- monoclinic Sr2Pd3Sb2 (space group P21/c, monoclinic): r²SCAN+rVV10 ωp 1.28 eV, vF,rms 3.45 ×10⁵ m/s, ρλ 113 ×10⁻¹⁶ Ω m², lowest free-carrier plasma energy 0.97 eV, highest plasma frequency ωp in any direction 1.48 eV, product of resistivity and electron mean free path along the most favourable axis 97.9 ×10⁻¹⁶ Ω m²
- orthorhombic perovskite NdTiO3: r²SCAN+U electron m* (∥ c) 1.6 m_0, electron effective mass along the a axis 2.5 m_0, electron effective mass me* along the b direction 3.9 m_0
- monoclinic Ba2Ca3Sb4 (space group P21/c, monoclinic): r²SCAN+rVV10 avg. Bader vol. (Ba) 30.4 Å³, avg. Bader vol. (Ca) 15.6 Å³, avg. Bader vol. (Sb) 49.1 Å³
- rhombohedral KIF6 (space group R-3, rhombohedral): r2SCAN electron band mass 3.70 m_0
- orthorhombic Ni5GeO4(BO3)2 (space group Pmc21, orthorhombic): r²SCAN+U avg. Bader vol. (Ni) 8.6 Å³, avg. Bader vol. (Ge) 6.6 Å³, avg. Bader vol. (B) 1.6 Å³, avg. Bader vol. (O) 11.4 Å³
- triclinic AgSb (space group P-1, triclinic): HSE06 calculated band gap 0.00 eV
- tetragonal Pt5GeAs (space group P4/mmm, tetragonal): r2SCAN interband ε2 at 3 eV 17, interband ε2 at 5 eV 8.0
- tetragonal HgFeBr4 (space group P-42c, tetragonal): HSE06 calculated minimum direct band gap 2.45 eV, calculated E_gap with SO coupling 2.27 eV
- hexagonal Fe3Al2Ge (space group P63/mmc, hexagonal): r2SCAN Vzz(Ge) -15.7 ×10²¹ V/m², asymmetry parameter of the electric field gradient at Ge 0.00, Ge NQCC (absolute value) 74.6 MHz, highest Ge NQR frequency 12.4 MHz
- monoclinic K3Lu(PO4)2 (space group P21/m, monoclinic): r2SCAN calculated minimum direct band gap 6.08 eV
- orthorhombic LiCrUSe4 (space group Imma, orthorhombic): r2SCAN ωp 0.18 eV, vF,rms 1.25 ×10⁵ m/s, lowest free-carrier plasma energy 0.14 eV, highest plasma frequency ωp in any direction 0.22 eV, spin polarization of the current 100 %
- orthorhombic Ba2GaBi3 (space group Pmm2, orthorhombic): r²SCAN+rVV10 R(450 nm) 45 %, R(550 nm) 45 %, R(633 nm) 41 %, R(650 nm) 40 %